| crystal | space group | theory | result |
|---|---|---|---|
| RaSi7P10 | No. 1 | r²SCAN with spin–orbit coupling | valence spin splitting 2 meV; valence spin splitting coefficient α 0.08 eV Å; conduction spin splitting 0.00 meV |
| Ca3C3Se | No. 65 | r²SCAN with spin–orbit coupling | valence spin splitting 0.00 meV; valence spin splitting coefficient α 0.00 eV Å; conduction spin splitting 0.00 meV; conduction spin splitting coefficient α 0.00 eV Å |
| HgZnS4C4N4 | No. 82 | r²SCAN with spin–orbit coupling | valence spin splitting 0.00 meV; conduction spin splitting 0.00 meV |
| RhCdAgCl6 | No. 163 | r²SCAN with spin–orbit coupling | valence spin splitting 0.00 meV; valence spin splitting coefficient α 0.00 eV Å; conduction spin splitting 0.00 meV; conduction spin splitting coefficient α 0.00 eV Å |
| K2U3O20I4 | No. 2 | r²SCAN with spin–orbit coupling | valence spin splitting 0.00 meV; valence spin splitting coefficient α 0.00 eV Å; conduction spin splitting 0.00 meV; conduction spin splitting coefficient α 0.00 eV Å |
| AlAgGeO4 | No. 82 | r²SCAN with spin–orbit coupling | valence spin splitting 54 meV; conduction spin splitting 0.00 meV |
| C10H9BrCuNS | No. 2 | r²SCAN with spin–orbit coupling | valence spin splitting 0.00 meV; valence spin splitting coefficient α 0.00 eV Å; conduction spin splitting 0.00 meV; conduction spin splitting coefficient α 0.00 eV Å |
| C17H9ClN2O2 | No. 2 | r²SCAN with spin–orbit coupling | valence spin splitting 0.00 meV; valence spin splitting coefficient α 0.00 eV Å; conduction spin splitting 0.00 meV; conduction spin splitting coefficient α 0.00 eV Å |
| C12H11BrN2O2 | No. 2 | r²SCAN with spin–orbit coupling | valence spin splitting 0.00 meV; valence spin splitting coefficient α 0.00 eV Å; conduction spin splitting 0.00 meV; conduction spin splitting coefficient α 0.00 eV Å |
| RbIn(SeO4)2 | R-3 | r²SCAN with spin–orbit coupling | valence spin splitting 0.00 meV; valence spin splitting coefficient α 0.00 eV Å; conduction spin splitting 0.00 meV; conduction spin splitting coefficient α 0.00 eV Å |
| UAc2As2N2 | No. 12 | r²SCAN with spin–orbit coupling | valence spin splitting 0.00 meV; valence spin splitting coefficient α 0.00 eV Å; conduction spin splitting 0.00 meV; conduction spin splitting coefficient α 0.00 eV Å |
| Li2CsSbS4 | No. 121 | r²SCAN with spin–orbit coupling | valence spin splitting 0.00 meV; conduction spin splitting 0.00 meV |
| AgBSe2 | No. 9 | r²SCAN with spin–orbit coupling | valence spin splitting 0.00 meV; valence spin splitting coefficient α 0.07 eV Å; conduction spin splitting 0.00 meV |
| KB3H8 | No. 11 | r²SCAN with spin–orbit coupling | valence spin splitting 0.00 meV; valence spin splitting coefficient α 0.00 eV Å; conduction spin splitting 0.00 meV; conduction spin splitting coefficient α 0.00 eV Å |
| C20H26N10O14 | P-1 | r²SCAN with spin–orbit coupling | valence spin splitting 0.00 meV; valence spin splitting coefficient α 0.00 eV Å; conduction spin splitting 0.00 meV; conduction spin splitting coefficient α 0.00 eV Å |
| C6H5AgN2S | No. 19 | r²SCAN with spin–orbit coupling | valence spin splitting 0.00 meV; conduction spin splitting 1 meV |
| ScTl3Sb2Se6 | No. 12 | r²SCAN with spin–orbit coupling | valence spin splitting 0.00 meV; valence spin splitting coefficient α 0.00 eV Å; conduction spin splitting 0.00 meV; conduction spin splitting coefficient α 0.00 eV Å |
| CeK2S3 | No. 12 | r²SCAN with spin–orbit coupling | valence spin splitting 0.00 meV; valence spin splitting coefficient α 0.00 eV Å; conduction spin splitting 0.00 meV; conduction spin splitting coefficient α 0.00 eV Å |
| SrCuTaS4 | P21/m | r²SCAN with spin–orbit coupling | valence spin splitting 0.00 meV; valence spin splitting coefficient α 0.00 eV Å; conduction spin splitting 0.00 meV; conduction spin splitting coefficient α 0.00 eV Å |
| CdK4Br6 | No. 167 | r²SCAN with spin–orbit coupling | valence spin splitting 0.00 meV; valence spin splitting coefficient α 0.00 eV Å; conduction spin splitting 0.00 meV; conduction spin splitting coefficient α 0.00 eV Å |
| AlCuCOCl4 | No. 2 | r²SCAN with spin–orbit coupling | valence spin splitting 0.00 meV; valence spin splitting coefficient α 0.00 eV Å; conduction spin splitting 0.00 meV; conduction spin splitting coefficient α 0.00 eV Å |
| Ta3SBr7 | Cm | r²SCAN with spin–orbit coupling | valence spin splitting 18 meV; conduction spin splitting 18 meV; conduction spin splitting coefficient α 0.22 eV Å |
| CaGeBr4 | No. 5 | r²SCAN with spin–orbit coupling | valence spin splitting 11 meV; conduction spin splitting 5 meV; conduction spin splitting coefficient α 0.12 eV Å |
| GaCoNbLi | No. 216 | r²SCAN with spin–orbit coupling | valence spin splitting 32 meV; conduction spin splitting 0.00 meV; conduction spin splitting coefficient α 0.05 eV Å |